DFT results

DFT (r2SCAN) predicts that B2 cobalt monoaluminide [Pm-3m] has a mean density of states in a window of roughly ±0.2 eV centred on EF of 0.344 states/eV per atom. r2SCAN+D3(BJ) predicts that TaVS5 [Pmm2] has a mean density of states in a window of roughly ±0.2 eV centred on EF of 0.210 states/eV per atom. DFT (PBEsol) predicts that FeCu4Al5 (010) [C2/m] (6.0 Å slab) has a mean density of states in a window of roughly ±0.2 eV centred on EF of 0.535 states/eV per atom, a spin polarisation in the vicinity of the Fermi level of -22.46 % and a largest single-site spin moment (m_max) of 1.944 μ_B. DFT (LDA) gives HfTiGe2 [Amm2] a mean density of states in a window of roughly ±0.2 eV centred on EF of 0.460 states/eV per atom and a mean Fermi velocity ⟨vF⟩ of 3.836 10⁵ m/s.